{"compound": "Ba₆PdN", "space_group": "C2/m", "system": "neutral Ba-site vacancy (14-fold site), 32-atom supercell", "method": "DFT-r2SCAN", "density of states within about 0.4 eV of the Fermi energy [states/eV per atom]": 0.954}
{"compound": "Hf2MoPb", "space_group": "P4/mmm", "method": "rSCAN", "density of states within about 0.4 eV of the Fermi energy [states/eV per atom]": 0.461}
{"compound": "MgScHf", "space_group": "P4/nmm", "system": "(100) surface, 9.5 Å film", "method": "DFT-r2SCAN", "surface energy γ [J/m²]": 1.4}
{"compound": "Zr₅AlPb₂ (101) surface", "space_group": "I4/mcm", "system": "slab thickness = 12.3 Å", "method": "HSEsol", "remark": "doubtful: it includes the strain energy of another functional's geometry", "surface energy γ [J/m²]": 1.8}
{"compound": "ZnSnGe₂O₇", "space_group": "C2", "system": "neutral antisite Zn on the Ge sublattice, 33-atom supercell", "method": "r²SCAN+D3(BJ)", "net magnetic moment of the simulation cell (spin only) [μ_B]": 2, "largest local magnetic moment (spin contribution) [μ_B]": 0.738}
{"compound": "Pd₂Au₃CuSn₆ (101̄0) surface", "space_group": "P3̄m1", "system": "slab thickness = 10.9 Å", "method": "BEEF-vdW", "density of states within about 0.2 eV of the Fermi energy [states/eV per atom]": 0.495}
{"compound": "Ba₂MnWO₆", "space_group": "I4/mmm", "system": "W-site Mo, substituted fraction x = 1/4", "method": "HISS", "remark": "not the ground state; doubtful: the result may owe much to the strain of another method's geometry", "calculated largest energy gap near the Fermi level [eV]": 1.846, "calculated energy gap between occupied and unoccupied states [eV]": 1.846}
{"compound": "Ta₂NbWS₈", "space_group": "P6̄m2", "system": "W-site Fe, substituted fraction x = 1/4", "method": "r²SCAN+rVV10", "unit cell dimension a [Å]": 3.297, "unit cell dimension c [Å]": 24.64, "average of the 6 shortest interatomic distances from the doping site [Å]": 2.413, "change in cell volume per atom [%]": 0.327}